Computed values

| formula | system | functional | remark | result |
|---|---|---|---|---|
| H-decorated V_O near the interface between Al2O3 and GaN(0001) | a-Al2O3/GaN(0001) Ga-face, interface 1, 2.7 Å into the a-Al2O3 | HSE06 hybrid DFT | one site in one model; the passivant doesn't stay bonded at the defect; includes a wider rearrangement of the stack; its depth differs with its charge; this method missed its lab check | E_t − E_v (+3/+1), GaN 2.19 eV |
| V_Ga near the Al2SiO5/(0001)-oriented GaN interface | d = 3.5 Å from interface 1 into GaN, (0001) Ga-face of GaN abutting Al2SiO5, NN: 4 N | TASK | one site in one model; a metastable level in HSE06; the same calculation in HSE06 missed its lab check | E_t − E_v (0/-1), GaN 0.98 eV; E_t − E_v (-1/-2), GaN 1.36 eV |